DFT results

DFT-PBE gives FeIr<sub>2</sub>Ni<sub>4</sub>Ge (P4/mmm) a lowest optical phonon at the zone centre (negative if imaginary) of 76.31 cm⁻¹. PBE+rVV10L predicts that a sheet of W2MoS6 (+4.8% uniaxial strain along a shortest lattice vector, other dimensions held) has a calculated band gap of 1.39 eV. SevenNet-0 (machine-learned potential) predicts that CoAuSn<sub>8</sub> (C222) (remark: without LO-TO splitting) has a top optical phonon of 161 cm-1. DFT-PBE predicts that AlB2-type YB2 (P6/mmm) (+1% biaxial strain in the (0001) plane) has a lowest optical phonon at the zone centre (negative if imaginary) of 346.0 cm⁻¹. DFT-PBEsol gives In3P2Sb (C2221) a volume of 28.6 Å³/atom. rigid-ion Morse (force field) gives GeO<sub>2</sub> (C2/m) (remark: doubtful: it relaxed to a cell whose proportions differ from the given one's by over 8%) a bulk modulus of 101 GPa. Experiment gives GeO2 (amorphous) a bulk modulus of 23.9 GPa. DFT-PBE predicts that a sheet of HfTiS2Se2 (+0.5% biaxial strain in its plane) (remark: doubtful) has a density of states within about 0.2 eV of the Fermi level of 0.108 states/eV per atom. DFT-PBE gives LaLuO<sub>3</sub> (P3m1) a mean electron mass of 1.17 m_e.